Computed values

We ran r²SCAN on RbCuUS3(001) in Cmcm, No. 63 (top layer half a layer of RbCuS, then S) and found that its outward relaxation of surface Rb atoms relative to the slab center is -0.38 angstrom, its outward relaxation of surface S atoms relative to the slab center is -0.04 angstrom and its outward relaxation of surface Cu atoms relative to the slab center is -0.31 angstrom.
We ran r²SCAN on 6H-perovskite Ba3YRu2O9(0001) (top layer half a layer of Y, then 3 O) and found that its outward relaxation of surface Y atoms relative to the slab center is -0.15 angstrom.